When tetragonal Au4Zn [I4/m, tetragonal] is calculated with r²SCAN, the states at the Fermi level is 0.27 per eV per atom.
When monoclinic Li5OsO5 [C2/m, monoclinic] is calculated with r²SCAN, the volume is 9 Å³/atom.
We ran r²SCAN+rVV10 on RbCeAuS3 [Cmcm] and found that its computed least direct gap is 0.96 eV and its computed band gap with spin-orbit coupling is 0.79 eV.
We ran r²SCAN on orthorhombic Fe3Pt5 [Ibam, orthorhombic] and found that its volume is 14 Å³/atom.
We ran r²SCAN+U on monoclinic Li2V6O13 [C2/m, monoclinic] and found that its plasma frequency is 0.83 eV, its rms Fermi velocity is 0.96 ×10⁵ m/s, its resistivity times mean free path is 104 ×10⁻¹⁶ Ω m², its lowest plasma frequency is 0.18 eV, its highest plasma frequency is 1.30 eV and its resistivity times mean free path along best axis is 64.1 ×10⁻¹⁶ Ω m².
When Ba3Rh7B2 [R-3m] is calculated with r²SCAN, the elastic constant (C11) is 193 GPa, the elastic constant (C12) is 74.3 GPa, the elastic constant (C13) is 75.6 GPa, the elastic constant (C33) is 181 GPa, the elastic constant (C44) is 26.4 GPa and the elastic constant (C14) is 3.4 GPa.
When cubic Zr4Ru7Ge6 [Im-3m, cubic] is calculated with r²SCAN, the volume is 16 Å³/atom.
When monoclinic LiTlSrBr4 [P21/m, monoclinic] is calculated with r²SCAN+rVV10, the computed least direct gap is 4.69 eV and the computed band gap with spin-orbit coupling is 3.96 eV.